{"compound": "the reaction RuCl4* + Zn* → RuCl3* + ZnCl* on Ru(0001) precovered with 15.7 Zn per nm²", "system": "1.02 nm² cell", "method": "rev-vdW-DF2", "remark": "this method missed its lab check on clean surfaces' barriers; the path's real top is probably higher; the clean surface's value is doubtful; the barrier may be too low, as DFT didn't follow the whole path; only an estimate, as no saddle converged", "transition-state energy relative to that on the clean surface, both referenced to the gas phase [eV]": 2.94}
{"compound": "the reaction NiCp(NO)* → Ni(Cp)* + NO* on Ni/Si-terminated NiSi(111) precovered with 1.9 (Cp) per nm²", "system": "1.54 nm² cell", "method": "RPBE//rev-vdW-DF2", "remark": "the clean surface's cell may differ in width", "transition-state energy relative to that on the clean surface, both referenced to the gas phase [eV]": 0.30}
{"compound": "H transfer from adsorbed CH3OH to the surface, leaving adsorbed CH3O, on Ir(211) already bearing 1.6 MeCp ligands per square nanometer", "system": "lateral cell area: 1.82 nm²", "method": "rev-vdW-DF2", "remark": "this method missed its lab check on clean surfaces' barriers; the clean surface's cell may differ in width", "transition-state energy relative to that on the clean surface, both referenced to the gas phase [eV]": 0.01}
{"compound": "the reaction MoCl5* → MoCl4* + Cl* on Si-terminated Mo3Si(110) precovered with 17.7 Mo per nm²", "system": "1.35 nm² cell", "method": "RPBE//rev-vdW-DF2", "remark": "a reactant or product has no intact minimum; the clean surface's value is doubtful; further bonds break past the saddle", "transition-state energy relative to that on the clean surface, both referenced to the gas phase [eV]": -4.18}
{"compound": "the reaction MoO2Br2* → MoO2Br* + Br* on Mo(321) precovered with 12.6 NH per nm²", "system": "1.11 nm² cell", "method": "optB88-vdW//rev-vdW-DF2", "remark": "the same calculation in rev-vdW-DF2 missed its lab check on clean surfaces' barriers; the clean surface's value is doubtful", "transition-state energy relative to that on the clean surface, both referenced to the gas phase [eV]": 2.67}
{"compound": "reaction Rh(C2H4)2(Cp)* + H* → Rh(C2H4)2* + CpH* on Rh(111) precovered with 12.7 H per nm²", "system": "lateral cell area: 1.57 nm²", "method": "r2SCAN+rVV10//rev-vdW-DF2", "remark": "the same calculation in rev-vdW-DF2 missed its lab check on clean surfaces' barriers; the barrier may be too high, as the path starts above the reactants' lowest state; the energy of spin polarization is rev-vdW-DF2's; only an estimate, as no saddle converged; the slab's lower magnetic state isn't used; the clean surface's cell may differ in width; the clean surface's value is doubtful", "transition-state energy relative to that on the clean surface, both referenced to the gas phase [eV]": 1.63}
{"compound": "reaction Ni(CH2CHCH2)2* → Ni(CH2CHCH2)* + CH2CHCH2* on Ni-terminated δ-Ni2Si(100) (axes b < a < c) precovered with 4.8 I per nm²", "system": "lateral cell area: 1.05 nm²", "method": "RPBE//rev-vdW-DF2", "remark": "the layer rearranges into a higher form than its reference, and a lower one may exist; it binds differently on the clean surface", "transition-state energy relative to that on the clean surface, both referenced to the gas phase [eV]": 3.05}
{"compound": "reaction SiH3CH3* → SiH2CH3* + H* on Si-terminated PtSi(011) (axes b < a < c) precovered with 5.1 F per nm²", "system": "lateral cell area: 1.58 nm²", "method": "r2SCAN+rVV10//rev-vdW-DF2", "remark": "the same calculation in rev-vdW-DF2 missed its lab check on clean surfaces' barriers; it binds differently on the clean surface", "transition-state energy relative to that on the clean surface, both referenced to the gas phase [eV]": 0.01}
{"compound": "reaction Ni(CH2CHCH2)(Cp)* → Ni(CH2CCH2)(Cp)* + H* on Si-terminated NiSi2(111) precovered with 5.2 H per nm²", "system": "lateral cell area: 1.15 nm²", "method": "RPBE//rev-vdW-DF2", "remark": "the saddle is mainly another motion than the bond's breaking; the clean surface's value is doubtful", "transition-state energy relative to that on the clean surface, both referenced to the gas phase [eV]": 0.60}
{"compound": "reaction Al(CH3CH(CH2)CH3)3* → Al(CH3CH(CH2)CH3)2* + CH3CH(CH2)CH3* on Al-terminated RuAl(100) precovered with 1.9 tmm per nm²", "system": "1.61 nm² cell, tmm: trimethylenemethane", "method": "RPBE//rev-vdW-DF2", "remark": "the clean surface was searched harder than the layer; it binds differently on the clean surface", "transition-state energy relative to that on the clean surface, both referenced to the gas phase [eV]": 1.63}
{"compound": "the reaction SiH2I2* → SiHI2* + H* on Si-terminated TaSi2(10-12) precovered with 17.7 Ta per nm²", "system": "1.53 nm² cell", "method": "RPBE//rev-vdW-DF2", "remark": "the layer has a lower arrangement that the search missed; the surface itself rearranges; only an estimate, as no saddle converged; a reactant or product has no intact minimum; the clean surface's value is doubtful; it binds differently on the clean surface", "transition-state energy relative to that on the clean surface, both referenced to the gas phase [eV]": -0.01}
{"compound": "reaction CoCp(CO)2* → Co(CO)2* + (Cp)* on Si-terminated CoSi2(111) precovered with 3.4 (Cp) per nm²", "system": "lateral cell area: 1.49 nm²", "method": "RPBE//rev-vdW-DF2", "remark": "the barrier may be far too high, as the path may not begin at the reactant's lowest pose; the layer rearranges into a higher form than its reference, and a lower one may exist; the search may have missed a lower arrangement of the layer; DFT didn't follow the whole path; it binds differently on the clean surface; the clean surface's value is doubtful", "transition-state energy relative to that on the clean surface, both referenced to the gas phase [eV]": 2.40}
{"compound": "reaction Co(iPr-amd)2* → Co(CH3CH(CH2)NC(CH3)NCH(CH3)CH3)(iPr-amd)* + H* on Co/Si-terminated CoSi(100) precovered with 14.1 Si per nm²", "system": "1.56 nm² cell, iPr-amd: N,N'-diisopropylacetamidinate", "method": "r2SCAN+rVV10//rev-vdW-DF2", "remark": "the same calculation in rev-vdW-DF2 missed its lab check on clean surfaces' barriers; the surface itself rearranges; the clean surface was searched harder than the layer; DFT didn't follow the whole path; the slab's lower magnetic state isn't used; may be bound too weakly, as this method favours another spin; it binds differently on the clean surface", "transition-state energy relative to that on the clean surface, both referenced to the gas phase [eV]": 4.10}
{"compound": "the reaction Nb(CH3)3Cl2* → Nb(CH2)(CH3)2Cl2* + H* on Si-terminated NbSi2(10-12) precovered with 7.8 Cl per nm²", "system": "1.53 nm² cell", "method": "RPBE//rev-vdW-DF2", "remark": "the layer has a lower arrangement that the search missed; the surface itself rearranges; the layer rearranges into a higher form than its reference, and a lower one may exist; it binds differently on the clean surface", "transition-state energy relative to that on the clean surface, both referenced to the gas phase [eV]": 3.61}
{"compound": "the reaction Ti(CH3)Cl3* → Ti(CH2)Cl3* + H* on Si-terminated C54-TiSi2(111) precovered with 5.9 I per nm²", "system": "1.36 nm² cell", "method": "rev-vdW-DF2", "remark": "this method missed its lab check on clean surfaces' barriers; the layer has a lower arrangement that the search missed; the surface itself rearranges; it binds differently on the clean surface", "transition-state energy relative to that on the clean surface, both referenced to the gas phase [eV]": 1.45}
{"compound": "Al(C2H5)3* → Al(C2H5)2* + C2H5* step on an Al-terminated θ-CuAl2(001) slab carrying 1.1 co-adsorbed hfac per nm²", "system": "1.83 nm² cell, hfac: hexafluoroacetylacetonate", "method": "r2SCAN+rVV10//rev-vdW-DF2", "remark": "the same calculation in rev-vdW-DF2 missed its lab check on clean surfaces' barriers; the surface itself rearranges; the clean surface's cell may differ in width", "transition-state energy relative to that on the clean surface, both referenced to the gas phase [eV]": 0.16}